First-principles data

Formula, Space group, Case, Method, Remark, Result
Si vacancy with added H near the interface of amorphous SiO2 on amorphous InGaZnO4, -, "a-SiO2 side of interface 1, d = 1.8 Å", HSE06 hybrid DFT, one site in one model; includes a wider rearrangement of the stack; the passivant doesn't stay bonded at the defect; its depth differs with its charge; not checked against measurements, "binding energy Eb referenced to an isolated H atom, positive for a bound state, for the Fermi level at the valence band maximum of amorphous InGaZnO4 4.87 eV"
cubic RhAl, Pm-3m, "vanadium diffusion via vacancies, on the Rh sublattice, in a pair with one Rh vacancy", r2SCAN meta-GGA, not checked against measurements, "vacancy–solute binding energy, positive for attraction 0.08 eV"
Si in place of an interfacial Ru atom in the RuAl(110)/Ti(0001) coincidence cell, -, "solute coverage 1 atom per 1.26 nm², 10:18 coincidence cell, 5.3° rotation, Ti strained -2.2% and -4.2%", r2SCAN meta-GGA, "this method missed its lab check; an idealized interface, with no sites tried inside the Ti; the conductor would break within itself first", "solute-induced change in the work of separation per solute atom in the Rice-Wang model, solute on the RuAl side after fracture (negative = embrittling) -1.45 eV; change in work of separation per unit area, solute on the RuAl fracture surface -0.18 J/m²"
gas-phase ligand exchange Ru(MeCp)2 + AlCl3 → Ru(MeCp)Cl + Al(MeCp)Cl2, -, -, ωB97M-V//ωB97X-D3(BJ), -, quantum tunnelling correction factor at 100 °C from the Eckart model for the highest transition state 1; quantum tunnelling correction factor at 200 °C from the Eckart model for the highest transition state 1; quantum tunnelling correction factor at 300 °C from the Eckart model for the highest transition state 1; quantum tunnelling correction factor at 400 °C from the Eckart model for the highest transition state 1
the gas-phase ligand exchange MoCp2Cl2 + AlH3 → MoHCpCl2 + AlH2Cp, -, -, r2SCAN-D4//ωB97X-D3(BJ), not checked against measurements; a lower saddle may exist, relative enthalpy of the triplet transition state for step 1 of 2 at 298 K (separated reactants = 0) -11.9 kJ mol⁻¹
reaction 1/2 [Cu(Me-amd)]2(g) + 1/2 Al(CH3)3(g) → Cu(s) + 1/2 Al(Me-amd)(CH3)2(g) + 1/2 HMe-amd(g) + 1/4 C2H4(g), -, "HMe-amd: N,N'-dimethylacetamidine, Me-amd: N,N'-dimethylacetamidinate", rev-vdW-DF2, "this method missed its lab check, putting depositions too far uphill", electronic contribution to the reaction energy -1.09 eV; reaction free energy at 200 °C with each gas at 1 bar -1.29 eV; reaction free energy at 300 °C with each gas at 1 bar -1.34 eV; reaction free energy at 400 °C with each gas at 1 bar -1.38 eV
added Mn atom in a-Al2O3, -, "q = +2, EF = Eg/2 above the VBM, average of the lowest-energy sites of all cells", r2SCAN+rVV10 on r2SCAN geometries, not checked against measurements; a learned potential made the glass; the glass settled further in some cells, formation energy in the Mn-rich limit (bulk Mn reference) -0.33 eV; solution energy referenced to the isolated Mn atom -3.79 eV
hafnon (HfSiO4), -, "P at the Si position neighboring Y at the Hf position, charge -1, spin 1/2, about C1 symmetry, nucleus: Y with 8 O at 2.22 to 2.41 Å, part of the defect, 3.79 Å from the atom with the most spin", DD-PBE0 on HSE06 geometries, this charge is never the stable one; the isotropic part lacks core polarization, isotropic HFCC of ⁸⁹Y -1.00 MHz; anisotropic ⁸⁹Y hyperfine parameter b (A∥ = a + 2b) -0.10 MHz
Al(CH3CH(CH2)CH3)3 adsorbed on Al-terminated RuAl(100) precovered with 2.5 (Cp) per nm², -, 1.61 nm² surface supercell, rev-vdW-DF2, this method missed its lab check on clean surfaces; it binds differently on the clean surface, change in E_ads with respect to the pristine surface (positive = less strongly bound) 0.76 eV
reaction Rh(hfac)(CO)2* → Rh(CO)2* + hfac* on Rh(111) precovered with 2.5 I per nm², -, "1.57 nm² cell, hfac: hexafluoroacetylacetonate", harmonic transition-state theory on optB88-vdW//rev-vdW-DF2, "the same calculation in rev-vdW-DF2 missed its lab check on clean surfaces' barriers; a ligand is bound by another atom than usual; the barrier may be too high, as the path starts above the reactants' lowest state", "log10 kb (s⁻¹ per site, unit coverages) at 300 °C 4.9"
clean Al(111), -, "ordered monolayer of the carboxylic acid C11H5F17O2 (R-COOH → RCOO* + ½ H2, R = 1H,1H,2H,2H-perfluorodecyl), coverage 2.42 molecules nm⁻², 1 per surface cell", BEEF-vdW on rev-vdW-DF2 geometries, not checked against measurements, φ (uncoated substrate) 4.27 eV
a single Fe adatom at an A step (with a square microfacet) of Au(111), -, -, transition-state theory on r2SCAN+rVV10, "this method missed its lab check on barriers; the adatom is metastable, as it's lower once it enters or rearranges the surface", single-path hop rate of a step-attached adatom along the step foot at 25 °C 1500 s⁻¹; single-path hop rate of a step-attached adatom along the step foot at 100 °C 120000 s⁻¹; single-path hop rate of a step-attached adatom along the step foot at 250 °C 1.7e+07 s⁻¹; single-path hop rate of a step-attached adatom along the step foot at 400 °C 2.6e+08 s⁻¹
wurtzite GaN, P63mc, "As at the N position neighboring Li at the Ga position, charge +1, spin 1/2, about C1 symmetry, nucleus: N with 1 Li at 1.89 Å and 3 Ga at 1.90 to 1.93 Å, 2.75 Å from the atom with the most spin", HSE06 hybrid DFT, "a lower, rearranged state exists", PAW-sphere p spin population of the atom 0.116 electrons
"aqueous reaction Si(NH2)(OH)2-NH2 + H2F3⁻ (Si–N scission, SiN_x cluster model)", -, "3 additional explicit water molecules, 1 M etchant, associative mechanism", ωB97M-V/SMD//B3LYP-D4, this method missed its lab check; the change with temperature is unreliable; ωB97M-V's Si-N barriers are far below those from measured etch rates, "effective activation Gibbs energy at 80 °C (maximum rise above the lowest preceding minimum, reactants included) 34.4 kJ mol⁻¹; log10 of the Eyring rate constant per bond (s⁻¹) at 80 °C and 1 M etchant 7.8"
orthorhombic HfO2, Pca21, "Si at the Hf position neighboring an O vacancy, charge -1, spin 1/2, on the O site with 3 Hf at a mean 2.10 Å, about C1 symmetry, nucleus: O with 1 Si at 1.75 Å and 2 Hf at 2.08 to 2.24 Å, 1.75 Å from the atom with the most spin", r2SCAN on HSE06 geometries, the electron may be partly the host's own; in a test radical the isotropic part was over 25% off the all-electron value, isotropic part of the ¹⁷O hyperfine tensor -20.6 MHz; ¹⁷O anisotropic HFCC A_aniso (A∥ = A_iso + 2A_aniso) -5.40 MHz
"hydroxylated α-cristobalite SiO2(101) (single silanols, 4.9 OH/nm²)", -, "loss peak (mostly the free O-H stretch of hydrogen-bonded OH2 bonded to Mg) in the infrared difference spectrum (after less before, reacting groups only, field normal to the surface, 20 cm-1 line width) of the step Mg-O-H* + Hf(NMe2)4 → Mg-O-Hf(NMe2)3* + HNMe2 (earlier: MgCp2 binds at O-H and loses Cp as CpH, then H2O replaces the grafted group's Cp with OH, releasing CpH), 1.6 nm² supercell", r2SCAN+rVV10, "not checked against measurements; other bonds also changed, which the equation doesn't show; the product may have lower forms", "IR int. loss (normalized per cell, height-matched single line) 36 km/mol"
"β-Si3N4(0001) (NH2: 6.0 nm⁻², NH: 6.0 nm⁻²)", -, "band of the twist of NH2 bonded to Hf and N (mixed with the rock of NH2 bonded to Hf and N; bend of NH bonded to Hf and N; one mode per cell) at the reacting site after the step N-HfCl3* + N2H4 → N-HfCl2(NHNH2)* + HCl (earlier: HfCl4 binds at N-H and loses Cl as HCl), 1.5 nm² supercell", r2SCAN+rVV10, the product may have lower forms, assigned motion's contribution to the vibrational band 49 %
a-In–Ga–Zn–O with cation ratio In:Ga:Zn = 1:4:1, -, "In atom (bonded to 6 O at 2.06 to 2.45 Å), non-defective cell, melt-quench realization 7", r2SCAN with semicore states, "such values missed their lab check, which had only other elements; a learned potential made the glass", indium-115 quadrupolar coupling C_Q 272 MHz
monoclinic ZrO2, -, "Nb at the Zr position neighboring an O vacancy, S = 1/2 center of charge -2 and roughly C1 symmetry, on the O site coordinated by 4 Zr at 2.21 Å on average", r2SCAN on HSE06 geometries, -, sum of Nb atomic spin populations 0.81 electrons; sum of O atomic spin populations 0.20 electrons; sum of Zr atomic spin populations -0.01 electrons
non-crystalline In-Ga oxide of metal composition In:Ga = 2:1, -, "Ga atom (bonded to 4 O; 3.74 Å from the defect) at an O vacancy (charge +2; the missing O was bonded to 3 In; nearest metals In at 1.8 Å, In at 2.1 Å, In at 2.5 Å, In at 3.3 Å and Ga at 3.3 Å)", LAK on r2SCAN geometries, such values missed their lab check; a learned potential made the glass; includes a lasting rearrangement of the glass, ⁷¹Ga C_Q -7.8 MHz
Cl-terminated Si0.5Ge0.5(100)-(2×1) with one Cl per dimer atom, -, "etch step (*Si)SiCl3 → *SiCl + SiCl2(g) (SiCl2 leaving; once the site has reacted with 2 Cl2), Si with initial-state bonds to Cl at 2.05, 2.05 and 2.06 Å and to Si at 2.46 Å, 2.06 Å and 2.46 Å bonds cleaving, in a 1.22 nm² cell", RPBE//r2SCAN+rVV10, r2SCAN+rVV10 missed its lab check on barriers; includes the strain of a crowded layer; may include the relief of strain in an etched pit; one random arrangement of the alloy, transition-state energy relative to the adsorbed products 0.36 eV
"alpha-AlF3 (01-12), 6-fold coordinated site", -, "top Al atom (originally bonded to 6 F) carrying 1 DME (DME = 1,2-dimethoxyethane), surface unit cell of 1.92 nm²", r2SCAN+rVV10, -, "Bader charge q of the aluminum atom 2.66 e; Q_Bader(ligands, total) 0.08 e; outward atomic displacement of Al -0.09 Å; shortest Al-surface bond distance, d_min 1.76 Å; number of remaining Al–surface bonds 5"
intact O2 molecule in the interstitial space of amorphous In–Ga–Zn oxide (In/Ga/Zn = 3/1/1), -, "adjacent to a void, where the charge 0 state is a triplet O2 molecule with no metal bound to either O", HSE06 hybrid DFT, "a learned potential made the glass; not checked against measurements, and a related check on crystals missed; one site in one model; includes a lasting rearrangement of the glass", effective Hubbard correlation energy U of the defect -0.34 eV
non-crystalline Ga-Zn oxide of metal composition Ga:Zn = 2:1, -, "Ga atom (bonded to 4 O; 3.07 Å from the defect) (the higher in coupling of 2 such) at an O vacancy (charge +2; the missing O was bonded to 2 Ga and 1 Zn; nearest metals Ga at 1.8 Å, Zn at 2.3 Å, Ga at 2.4 Å, Ga at 3.1 Å and Ga at 3.1 Å)", r2SCAN meta-GGA, "such values missed their lab check; a learned potential made the glass; the sign means little, as η is near 1", ⁷¹Ga C_Q 8.3 MHz; asymmetry parameter of the nuclear quadrupole interaction 0.99